According to r²SCAN+SOC, an antimony atom occupying a selenium lattice site (Sb_Se) (5-fold site) in In4Se3S2 (space group C2/m) (16.7% Sb) has an electronic density of states near the Fermi level (within about 0.4 eV) of 0.222 states/eV per atom.

At the TASK level, a scandium atom occupying a niobium lattice site (Sc_Nb) in FeNb3Zr2 (space group R-3m) (16.7% Sc) shows an electronic density of states near the Fermi level (within about 0.4 eV) of 0.805 states/eV per atom.

According to DFT (r2SCAN), Ag substituting for V (site 3 of 3) in V5S8 (space group C2/m) (1 in 10) (remark: doubtful: the cells may be in different spin or electronic states, so their differences needn't come from the stated change) has an electronic density of states near the Fermi level (within about 0.4 eV) of 0.410 states/eV per atom.

At the hybrid DFT (HSE06) level, the (010) face of CdAuKS2 (space group P2/c) (10.7 Å film) shows a theoretical energy band gap of 3.1 eV.

At the DFT (PBEsol) level, CrTi2Si2 (space group P4/mbm) shows a bulk modulus of 176 GPa.

According to DFT-LDA, a neutral rhodium-on-cadmium antisite defect (Rh_Cd) in spinel Rh2CdO4 (28-atom cell) has a net spin magnetic moment per cell of 2.983 μB and a maximum local spin moment of 1.633 μB.

According to DFT (PBEsol), MoTa2Si2C5 (space group P3m1) has a formation energy from the elements of 0.2 eV/atom.

At the DFT (r2SCAN) level, a neutral vacancy on the germanium sublattice (V_Ge) in PtSnGe (space group F-43m) (24-atom cell) shows an electronic density of states near the Fermi level (within about 0.4 eV) of 0.328 states/eV per atom.

According to AM05, a neutral phosphorus-on-indium antisite defect (P_In) (site 2 of 3) in ordered In0.875Ga0.125P (space group Fmm2) (32-atom cell, from the pure elements) (remark: doubtful: it includes the strain energy of another functional's geometry) has a ΔEf of 2.2 eV.

At the DFT (r2SCAN) level, a phosphorus atom occupying a sulfur lattice site (P_S) in ordered ZnS0.5Se0.25Te0.25 (space group P-4m2) (1 in 8) shows a ΔE_sub of 2.0 eV.

According to DFT (PBEsol), Pt substituting for Pd in SrPdBi2O6 (space group R3) (1 in 4) has a ΔE_sub of -0.4 eV.

According to DFT (PBEsol), the (010) face of OsTe2 (space group Pnnm) (12.8 Å film) has a theoretical energy band gap of 0.0 eV.

According to DFT (r2SCAN), Li substituting for Pd in FeCoPd2P2 (space group P-4m2) (1 in 8) has an a-axis lattice constant of 3.602 Å, a unit cell dimension c of 5.778 Å, an average distance from the dopant atom to the nearest neighboring atom of 2.487 Å and a relative variation of the volume per atom of -0.184 %.

According to MS0, a titanium atom occupying a zirconium lattice site (Ti_Zr) in ZrScBa2O6 (space group Fm-3m) (1 in 4) (remark: doubtful: it includes the strain energy of another functional's geometry) has a ΔE_sub of 0.7 eV.

According to vdW-DF-cx, an iron atom occupying a tin lattice site (Fe_Sn) in A15 SnNb3 (1 in 8) (remark: doubtful) has a maximum local spin moment of 0.036 μB.

According to DFT (PBEsol), the (11-20) face of Ni2LaMgAs2 (space group P-3m1) (8.2 Å film) has an electronic density of states near the Fermi level (within about 0.2 eV) of 0.637 states/eV per atom.

According to DFT (r2SCAN), Fe substituting for Ni (10-fold site) in LaZrNi4Ga2 (space group P-6m2) (25% Fe) has an electronic density of states near the Fermi level (within about 0.4 eV) of 0.709 states/eV per atom, a spin polarisation in the vicinity of the Fermi level of -8.75 %, a net spin magnetic moment per cell of 3.428 μB and a maximum local spin moment of 2.846 μB.

At the r²SCAN+D3(BJ)-ATM level, the (110) face of SnPd4Mg5 (space group P4/mmm) (4.4 Å film) shows a vacuum work function of 4.0 eV.

According to AM05, AlLiKCsH6 (space group F-43m) has a bulk modulus of 27 GPa.

At the DFT (r2SCAN) level, the (11-20) face of CrRbSe2 (space group R-3m) (7.6 Å film) shows a maximum local spin moment of 3.210 μB.

According to optB88-vdW, a ruthenium atom occupying a nickel lattice site (Ru_Ni) in CsCl-type AlNi (1 in 16) has an electronic density of states near the Fermi level (within about 0.4 eV) of 0.437 states/eV per atom.

At the DFT (r2SCAN) level, VTi2O4 (space group Fdd2) (remark: doubtful) shows a longitudinal sound velocity vl (polycrystalline) of 7.902 km s⁻¹, a polycrystalline shear wave velocity of 3.993 km s⁻¹ and a θD^el of 614.5 K.

At the DFT (r2SCAN) level, TaSnO3 (space group C2) shows an average distance between Sn and its 2 nearest neighbours of 2.299 Å.

At the DFT (r2SCAN) level, a neutral vacancy on the zinc sublattice (V_Zn) (site 1 of 4) in Zn8RuMg3 (space group P3m1) (36-atom cell) shows an electronic density of states near the Fermi level (within about 0.4 eV) of 0.264 states/eV per atom.